{"formula": "aqueous acid hydrolysis with H3O⁺ of the Ti–O bond of TiF3–OSi(OH)3 (cluster model of Ti silicate)", "case": "3 further explicit waters, etchant at 1 mol/L, hydrolysis", "xc": "r2SCAN-D4/SMD//B3LYP-D4", "remark": "this method missed its lab check; the change with temperature is unreliable; the metal has fewer neighbors than in many solids, so may react far more easily than its film; the metal may hold too few waters; ωB97M-V's barriers on metals are below measured ones; forms with a further bridge, which can be much lower, were left out", "log10 of the per-bond transition state theory rate in s⁻¹ at 80 °C in 1 M etchant": 5.3, "log10 of the per-bond transition state theory rate in s⁻¹ at 160 °C in 1 M etchant": 5.0}
{"formula": "Hf(N(CH3)2)2Cp(NH) adsorbed on Hf/N-terminated HfN(100)", "xc": "optB88-vdW//rev-vdW-DF2", "remark": "the same calculation in rev-vdW-DF2 missed its lab check", "formation energy w.r.t. Hf(s) + CH4(g) + NH3(g) + H2(g) [eV]": 2.97}